First-principles data

| Formula | Case | Functional | Remark | Result |
|---|---|---|---|---|
| AlH2(N(CH3)3) on RuAl(110) terminated by both Al and Ru | - | RPBE//rev-vdW-DF2 | the same calculation in rev-vdW-DF2 missed its lab check | formation energy (against Al(s), CH4(g), NH3(g) and H2(g)) 0.85 eV |
| Al vacancy near the interface of SiO2 on the polar faces of Al0.25Ga0.75N | 0.6 Å into the Al0.25Ga0.75N from interface 1, the metal face, (0001), of Al0.25Ga0.75N against SiO2, at a site bonded to 3 N + 1 O, Fermi level at the VBM of Al0.25Ga0.75N, against fcc Al | HISS | one site in one model; a hybrid's energy for a metal is a doubtful reference; not checked against measurements | formation energy (charge -1) 9.67 eV; formation energy (charge -2) 12.23 eV; formation energy (charge -3) 15.62 eV |